{"compound": "ordered BaZr0.5Ti0.5O3", "space_group": "Fm-3m, No. 225", "method": "SevenNet-0+D3(BJ) (machine-learned potential)", "average volume per atom [A^3/atom]": 14}
{"compound": "YLu2AlN", "space_group": "P4/mmm, No. 123", "method": "r2SCAN", "average volume per atom [A^3/atom]": 20}
{"compound": "Au3Ag", "space_group": "P63/mmc", "method": "SevenNet-l3i5 (machine-learned potential)", "average volume per atom [A^3/atom]": 18}
{"compound": "Fe3Pb2Ge", "space_group": "P-6m2, No. 187", "method": "PBEsol", "average volume per atom [A^3/atom]": 17}